First-principles data

Task: estimate the DFT-r2SCAN result for cubic scandium pyrogermanate (Sc₂Ge₂O₇) (Fd3̄m, no. 227).
Answer: closest Ge–O contact distance 1.87 angstrom and closest Sc–O contact distance 2.08 angstrom

Q: What does DFT-r2SCAN give for thortveitite-type magnesium pyrophosphate?
A: The closest P–O contact distance is 1.52 angstrom and the closest Mg–O contact distance is 2.05 angstrom.

Task: estimate the r²SCAN+rVV10 result for matlockite-type calcium hydride bromide.
Answer: closest Ca–H contact distance 2.31 angstrom and closest Ca–Br contact distance 3.01 angstrom

Q: What does r²SCAN+rVV10 give for monoclinic vanadium pentoxide (V₂O₅) (P2₁/c, no. 14)?
A: The closest V–O contact distance is 1.58 angstrom.

Task: estimate the DFT-r2SCAN result for AlVO4 (P63mc).
Answer: closest V–O contact distance 1.70 angstrom and closest Al–O contact distance 1.74 angstrom

Q: What does DFT-r2SCAN give for monoclinic Ca₂F₂O₂ (C2/m, no. 12)?
A: The distance between nearest oxygen atoms is 1.49 angstrom and the closest Ca–F contact distance is 2.34 angstrom.

Q: What does DFT-r2SCAN give for orthorhombic CdMg₂S₃ (Fdd2, no. 43)?
A: The closest Mg–S contact distance is 2.44 angstrom and the closest Cd–S contact distance is 2.54 angstrom.

Q: What does r²SCAN+rVV10 give for orthorhombic Br₃CdTl (Pnma, no. 62)?
A: The closest Cd–Br contact distance is 2.68 angstrom and the closest Tl–Br contact distance is 3.35 angstrom.

Task: estimate the DFT-r2SCAN result for Cu6Zn3As4S12 (R3).
Answer: closest As–S contact distance 2.25 angstrom, closest Cu–S contact distance 2.26 angstrom and closest Zn–S contact distance 2.32 angstrom

Task: estimate the DFT-r2SCAN result for rhombohedral DyO₆RhSr₃ (R3̄c, no. 167).
Answer: closest Rh–O contact distance 2.08 angstrom, closest Dy–O contact distance 2.27 angstrom and closest Sr–O contact distance 2.52 angstrom

Task: estimate the DFT-r2SCAN result for rhombohedral BiLaO₃ (R3c, no. 161).
Answer: closest Bi–O contact distance 2.20 angstrom and closest La–O contact distance 2.38 angstrom

Q: What does DFT-r2SCAN give for monoclinic Cu₂Te₃Ti (C2/m, no. 12)?
A: The closest Cu–Te contact distance is 2.54 angstrom and the closest Ti–Te contact distance is 2.64 angstrom.